{"formula": "Ba₈AuAg₃", "sg": "#166", "case": "neutral V_Ba (next to 3 Ag), 24-atom supercell", "xc": "r²SCAN", "mean radial shift ⟨Δr⟩ of the defect's first neighbours (negative if inward) [angstrom]": -1.378, "maximum atomic displacement in the host lattice [angstrom]": 1.380}
{"formula": "ZrNiSi₂(001) surface", "sg": "#63", "case": "3.8 Å thick layer", "xc": "HSE06", "computed energy gap [eV]": 0.00}
{"formula": "AgIn₂PSe₂(100) surface", "sg": "#119", "case": "4.2 Å thick layer", "xc": "MS1", "E_vac − E_VBM [eV]": 4.57}
{"formula": "Rb₂Hg₄ScAlTe₈", "sg": "#16", "xc": "MACE-MPA-0 (machine-learned potential)", "formation enthalpy [eV per atom]": -0.57}
{"formula": "La₈Sb₄AsS₃", "sg": "#12", "xc": "MACE-MPA-0 (machine-learned potential)", "volume per atom [Å³/atom]": 30.8}
{"formula": "BaLa₂Co(112̄0) surface", "sg": "#164", "case": "8.1 Å thick layer", "xc": "r²SCAN", "surface energy γ [J/m^2]": 0.66}
{"formula": "In₂BiO₅", "sg": "#15", "case": "Cl_O (next to 2 Bi and 2 In), 1 in every 20 substituted", "xc": "PBEsol", "energy of substitution [eV]": 0.99}
{"formula": "SrYAgSSe₂", "sg": "#63", "xc": "HSE06", "a-axis lattice constant [angstrom]": 4.159, "unit-cell parameter b [angstrom]": 13.64, "cell length c [angstrom]": 10.41, "volumetric mass density [g cm⁻³]": 5.338, "mean nearest-neighbour distance [angstrom]": 2.690, "minimum nearest-neighbour distance [angstrom]": 2.545}
{"formula": "LaYSc₂Cu₄O₈", "sg": "#12", "xc": "MACE-MPA-0 (machine-learned potential)", "formation enthalpy [eV per atom]": -2.42}
{"formula": "Y4CTe2", "sg": "C2/m", "case": "(110) surface, 10.9 Å film", "xc": "vdW-DF-cx", "vacuum work function [eV]": 2.15}
{"formula": "gamma-gallium selenide", "sg": "#160", "case": "Ru_Se (site 2 of 2), 1 in every 14 substituted", "xc": "SevenNet-l3i5 (machine-learned potential)", "remark": "doubtful: it includes the strain energy of another functional's geometry", "energy of substitution [eV]": 4.14}
{"formula": "magnesium zirconate(101̄1) surface", "sg": "#148", "case": "8.8 Å thick layer", "xc": "LDA", "E_vac − E_CBM [eV]": 2.99}